Co$_{5}$Al (space group P$\bar{6}$2m) by r2SCAN+DMFT at 600 K with a fixed double counting → percentage of magnetic-ion-derived states at the poorer edge of the DMFT gap E$_{g}$, reported as 0 if E$_{g}$ is zero or set by a wide band 0.00 %
Ca$_{3}$MgTe$_{4}$ (space group R$\bar{3}$m) by r2SCAN → ρ 4.40 g/cm³, energy above the convex hull of competing phases 31 meV per atom, cohesive energy per atom 3.81 eV per atom
Ti$_{4}$SiC$_{2}$ (space group Cmcm) by r2SCAN with the coupling to phonons → linear specific heat coefficient at the r2SCAN level 9.47 mJ/(mol K²)
KCu$_{4}$P$_{2}$ (space group R$\bar{3}$m), spin-unpolarized by r2SCAN → ρ 5.10 g/cm³, cohesive energy per atom 3.58 eV per atom, density of states at the Fermi energy 0.228 per eV per atom
MgCdTe$_{2}$ (space group P$\bar{4}$m2), light: lamp, lifetime: 1, gap: G0W0, bands: semilocal by a photovoltaic cell's simulation (drift-diffusion, with G0W0's gap and AMSET on r2SCAN's bands) → power conversion efficiency under lamp illumination 4.8 %, open-circuit voltage under lamp illumination 1.52 V, short-circuit photocurrent normalised to incident optical power from the lamp 37 mA/W, FF (lamp illumination) 85 %
rhombohedral Sb (space group R-3m) by rev-vdW-DF2 → net spin moment 0.0 μ_B/atom
Al$_{2}$AsP (space group I$\bar{4}$2d) by r2SCAN+rVV10 → net spin moment 0.0 μ_B/atom
Cd4Se3S (space group Pmn21), (110) surface by r2SCAN+rVV10 → E$_{surf}$ 0.5 J/m2